DFT results

1. hexagonal C(0001)/BaB2O4(11-20) interface: r2SCAN+rVV10 (remark: this method failed a lab check: work of separation) ideal work of separation 0.365 J m-2
2. WS2(0001)/Sr3Ti2O7(001) interface: r2SCAN+rVV10 ideal work of separation 0.418 J m-2, shortest interatomic distance across the interface 3.13 Å, interface dipole potential step ΔV 0.511 eV
3. Ni(100)/PrMg(100) interface: r2SCAN+rVV10 ideal work of separation 3.17 J m-2, shortest interatomic distance across the interface 2.60 Å, contact potential across the interface 2.47 eV
4. CoSi(100)/Cr3C2(001) interface: r2SCAN+rVV10 ideal work of separation 4.01 J m-2, shortest interatomic distance across the interface 2.06 Å, contact potential across the interface -0.152 eV
5. InSb(110)/Rb2S5(001) interface: r2SCAN+rVV10 ideal work of separation 0.263 J m-2, shortest interatomic distance across the interface 2.65 Å, interface dipole potential step ΔV 0.820 eV
6. Pnma Sb2S3(100) on F-43m GaAs(100), fit 2: r2SCAN+rVV10 ideal work of separation 0.309 J m-2, shortest interatomic distance across the interface 2.43 Å, interface dipole potential step ΔV -0.572 eV
7. cubic TaN(100)/orthorhombic BaTiO3(100) interface: r2SCAN+rVV10 (remark: this method failed a lab check: work of separation) ideal work of separation 2.24 J m-2
8. In(101)/Cu2GeTe3(010) interface, fit 2: r2SCAN+rVV10 ideal work of separation 0.594 J m-2, shortest interatomic distance across the interface 2.67 Å, contact potential across the interface -0.712 eV
9. AgGaSe2(101)/AuI(001) interface: r2SCAN+rVV10 ideal work of separation 0.218 J m-2, shortest interatomic distance across the interface 3.11 Å, interface dipole potential step ΔV 0.369 eV
10. Cu(111)/YGa2(0001) interface: r2SCAN+rVV10 ideal work of separation 3.03 J m-2, shortest interatomic distance across the interface 2.67 Å, contact potential across the interface 1.38 eV
11. Ca4P2O(001)/YNiBi(100) interface: r2SCAN+rVV10 ideal work of separation 1.73 J m-2, shortest interatomic distance across the interface 2.53 Å, interface dipole potential step ΔV -1.62 eV
12. TiAl(101)/RuGa2(010) interface: r2SCAN+rVV10 (remark: this method failed a lab check: work of separation) ideal work of separation 3.50 J m-2
13. P6/mmm SrPd5(0001) on I4/mmm La2BiO2(103): r2SCAN+rVV10 ideal work of separation 2.01 J m-2, shortest interatomic distance across the interface 2.11 Å, contact potential across the interface 1.47 eV
14. 2L-Sr2CuO2Br2: r2SCAN+rVV10 W_sep 0.309 J m-2, tangential stiffness 36.0 GPa/nm, interlayer gap between outermost atomic planes 2.54 Å
15. Pa-3 RuS2(100) on F-43m CuBr(100): r2SCAN+rVV10 ideal work of separation 0.973 J m-2, shortest interatomic distance across the interface 2.20 Å, interface dipole potential step ΔV 0.427 eV
16. ferroelectric orthorhombic HfO2(100)/tetragonal ZrO2(001) interface: r2SCAN+rVV10 ideal work of separation 3.52 J m-2, shortest interatomic distance across the interface 2.13 Å, interface dipole potential step ΔV 0.161 eV